rhombohedral La3Pd8Au [R3m] was studied in r2SCAN, where its interband ε_2 at 0.5 eV equals 40, its interband ε_2 at 0.75 eV equals 46, its interband ε_2 at 1 eV equals 29, its interband ε_2 at 1.25 eV equals 30, its interband ε_2 at 1.5 eV equals 31 and its interband ε_2 at 2 eV equals 21.